Formula  Space group  Case  Functional  Remark  Change in total cell magnetization due to one vacancy [μ_B]
LiTmSiO4  Pnma  neutral O vacancy  r2SCAN  4f moments left out  0.00
CdZr₆N₄  Cmcm  neutral V(N)  r2SCAN  -  0.00
half-Heusler TiPtGe  -  neutral V(Pt)  r2SCAN  -  0.00
hexagonal Pd₂Si  -  neutral V(Pd)  r2SCAN  -  0.00